Calculated properties

[DFT-PBEsol] Mn3Mo2V [P4/mmm]: atomic volume = 12.4 Å^3/atom
[PBEsol+DMFT] GaCoMnTi [F-43m], neutral Co-on-Ti antisite defect, periodic cell with 32 atoms: largest screened d-shell local moment in the paramagnetic phase = 2.410 Bohr magnetons, largest instantaneous d-shell magnetic moment = 2.917 Bohr magnetons
[HISS] Cu2Mg(10-10) surface [P6_3/mmc], thickness t = 4.3 Å (remark: doubtful): electron work function = 3.65 eV
[DFT-HSE06] MnFeAl2 [Cmcm], (110) surface, 8.1 Å film: total magnetic moment per atom = 1.52 μB per atom
[DFT-HSE06] Ag2SiS3 [Cmc2_1], Sn on the Si site, sublattice concentration 1/6: computed maximum bandgap in the neighbourhood of the Fermi energy = 2.081 eV, computed HOMO-LUMO gap = 2.081 eV
[DFT-PBEsol] Y4AsPSe2 [P2/m], neutral Se-on-As antisite defect, 32-atom cell, μ_i = μ_i(pure element): defect formation energy = -0.47 eV
[DFT-PBEsol] BeSrAsH [P3m1] (remark: without LO-TO splitting): highest phonon wavenumber at q = 0 (without LO–TO splitting) = 1433 cm-1
[r2SCAN+rVV10] ZrCoSi [P4/nmm], (100) surface, 13.0 Å film: electron work function = 3.97 eV
[DFT-PBEsol] Ti2TaO6 [P4_2/mnm]: ΔH_f = -3.02 eV per atom
[WC] WSrO4 [C2/c], Sc on the Sr site, sublattice concentration 1/4 (remark: doubtful: the moment doesn't fit the electron count, so bands are partly filled on this k-mesh): net μ_spin per cell = 0.873 Bohr magnetons, largest single-site spin moment (m_max) = 0.468 Bohr magnetons
[r2SCAN+D3(BJ)] Sr2P(001) surface [Fd-3m], thickness t = 6.2 Å: electron work function = 2.72 eV
[r2SCAN+SOC] Pt4Ti3Si4 [C2/m], neutral Pt-on-Ti antisite defect (13-fold site), periodic cell with 33 atoms: DOS near E_F (about ±0.4 eV) = 0.510 states/eV per atom
[HSEsol] Au2ScMg(10-10) surface [P6_3/mmc], thickness t = 11.8 Å (remark: doubtful: it includes the strain energy of another functional's geometry): surface energy per unit area = 1.70 J/m²
[DFT-r2SCAN] GaSe, S on the Se site in a sheet, sublattice concentration 1/18: VBM depth below vacuum = 6.07 eV
[DFT-r2SCAN] SrMgHfPt2 [I-4m2], Pd substituting for Pt, 1 in 10: ΔE_sub = 1.00 eV
[DFT-r2SCAN] WSe2, Sb on the W site in a sheet, sublattice concentration 1/12: electron work function = 5.06 eV